Na4CdAs2 (space group R-3m), (11-20) surface, 12.8 Å film / PET-MAD-S 1.6 (machine-learned potential) / E_surf 0.41 J/m^2
Zn5Ni2La (space group Immm), (010) surface, thickness t = 7.2 Å / DFT (PBEsol) / E_surf 1.32 J/m^2
Sc3Pd2Ni (space group P-3m1), (10-10) surface, 3.9 Å film / DFT (PBEsol) (remark: doubtful: this method may have relaxed the cell to another structure than the given one) / E_surf 1.53 J/m^2
Co3Cu (space group R-3m), (11-20) surface, 6.1 Å film / MACE-MPA-0 (machine-learned potential) / E_surf 2.26 J/m^2
KPtF6 (potassium hexafluoroplatinate(V)) (space group R-3m), (11-20) surface, thickness t = 11.4 Å / SOGGA (remark: doubtful: it includes the strain energy of another functional's geometry) / E_surf 0.08 J/m^2
Ru2SrGe2 (space group I4/mmm), (101) surface, thickness t = 4.0 Å / DFT (PBEsol) / E_surf 1.70 J/m^2
Ca4AlSn3 (space group I4/mcm), (101) surface, 8.0 Å film / DFT-LDA (remark: doubtful: it includes the strain energy of another functional's geometry) / E_surf 0.91 J/m^2
Cd2MgSTe2 (space group P3m1), (11-20) surface, thickness t = 11.0 Å / r2SCAN meta-GGA / E_surf 0.29 J/m^2